With r2SCAN-D4/SMD//B3LYP-D4 with 12 explicit outer waters, we obtain for the aqueous half-reaction [MoO(OH)4]⁻ + H2O + H⁺ + e⁻ ⇌ [Mo(OH)5(H2O)]⁻ (remark: the method's mean absolute error on like measurements is 0.30 V) a standard reduction potential vs SHE of -0.76 V.

Calculations on the aqueous half-reaction [Cu(CH2N5)2(H2O)3] + e⁻ ⇌ [Cu(CH2N5)2]⁻ + 3 H2O (ligand, in any protonation state: 5-aminotetrazolate) with ωB97M-V/SMD//B3LYP-D4 with 12 explicit outer waters (remark: the method's mean absolute error on like measurements is 0.19 V) yield a standard reduction potential vs SHE of 0.45 V.